First-principles data

Compound, System, Method, Remark, Initial-state Zn 1s core-level shift (CLS) from the mean Zn binding energy in the defect-free film [eV], Change in the atom's initial-state Zn 1s binding energy on introducing the defect [eV]
a-InGaZnO4 (cooling rate 270 K/ps), "Zn atom (bonded to 4 O; 3.72 Å from the defect) at an O vacancy holding one H (charge -1; as H on metal; the missing O was bonded to 2 In and 1 Ga; nearest metals Zn at 1.7 Å, In at 2.0 Å, In at 2.5 Å, Zn at 3.0 Å and Ga at 3.5 Å)", r²SCAN, "not checked against measurements; a learned potential made the glass; it may ionize in a larger cell; metals trap two of the electrons, and in HSE06 such forms are almost never as stable as charge +1; without the cell's charged background, about 0.2 eV higher per unit of positive charge; with the core hole its sign may differ", 0.28, -0.06